AgMoPO4F2 (space group P2_1/m) by r²SCAN+rVV10 → atomic volume 12.9 Å^3/atom